Computed values

Compound; Symmetry; Case; Theory; Result
titanium niobium aluminum carbide TiNb3Al2C2; P3m1; -; DFT (PBEsol); "cell parameter a 3.067 Å; unit cell dimension c 13.84 Å"
(110) tetragonal SrSi2 surface; -; film thickness 14.0 Å; PBEsol+D3(BJ); E_vac − E_F 3.35 eV